{"compound": "Pt(MeCp)Me3 adsorbed on bare CoSi2(111), ending in a Si-Co-Si trilayer", "system": "coverage 0.91 per nm², intact", "method": "vdW-DF2", "remark": "not checked against measurements", "ΔE_ads (negative means binding) [eV]": -0.54}
{"compound": "ZnGaInO₄", "space_group": "P2/m", "system": "substitutional Os impurity at the Ga site, ordered cation sublattice, most stable configuration taken separately for each charge state", "method": "HSE06", "remark": "the spin is unsure; not checked against measurements", "lowest principal value of the defect elastic dipole, q = +1, Fermi energy at the valence-band maximum (expansion positive) [eV]": 4.1, "P_2 (principal elastic dipole components ordered P_1 ≤ P_2 ≤ P_3, positive = expansive), q = +1, E_F = E_VBM [eV]": 5.5, "largest principal value of the elastic dipole tensor in charge state +1 with the Fermi level at the VBM (positive for lattice expansion) [eV]": 9.1}
{"compound": "Cl⁻ formation from gaseous TeCl₄ by electron-induced ion-pair dissociation, leaving TeCl₃⁺", "method": "CCSD(T)//ωB97X-D3(BJ)", "remark": "not checked against measurements", "thermochemical threshold E_th(0 K) [eV]": 6.69}
{"compound": "non-crystalline In–Ga–Zn oxide with [In]:[Ga]:[Zn] = 4:2:3", "system": "In atom (bonded to 4 O; to 5 O without the defect; 2.07 Å from the defect) at an O vacancy (charge 0; the missing O was bonded to 1 In, 1 Ga and 1 Zn; nearest metals Ga at 1.5 Å, Zn at 1.6 Å, In at 2.1 Å, In at 3.2 Å and In at 3.4 Å)", "method": "LAK on r²SCAN geometries", "remark": "such values missed their lab check, which had only other elements; a learned potential made the glass", "indium-115 quadrupolar coupling C_Q [MHz]": -296}